## O₁₀Ta₃V in Pm, +1.6% equibiaxial strain in (001)
PBE results
remark: doubtful
harmonic mean of the directional hole effective masses: 2.631 m0

## Br₂Pb in Cmce, (001)-plane biaxial strain: +3%, cell clamped out of plane
rev-vdW-DF2 results
remark: without LO-TO splitting
highest optical phonon frequency at Γ: 132 1/cm